Simulation summary

4H-SiC (P63mc) with Ga on 2.08% of the Si sites (1.0×10²¹ cm⁻³), periodic array of neutral dopants, site beside 4 C (hexagonal), at the undoped r2SCAN lattice, site symmetry 3m, no spin-orbit coupling by TASK on r2SCAN geometries (remark: the same calculation in HSE06 missed its lab check; another form is close in energy, and other methods may prefer it) → calculated Δ(EC − EV) of the pristine host with the same density p of jellium-compensated holes 0.027 eV, hole optical effective mass (undoped host, same hole concentration, jellium background) 1.02 mₑ, unscreened plasmon energy of the undoped host at matched hole density in a homogeneous neutralizing background 1.16 eV
cubic Si in Fd-3m, no. 227, substitutional Pb on the Si site at the Lomer dislocation core, Burgers vector 1/2⟨110⟩, line along ⟨110⟩, glide plane (001), core structure: 5/7 ring, one defect per 15.4 Å of line by HSE06 on r2SCAN geometries (remark: the same calculation in r2SCAN missed its lab check; the crystal between the cell's cores is strongly sheared) → defect–dislocation interaction energy at defect charge q = 0, with attraction counted as positive 1.23 eV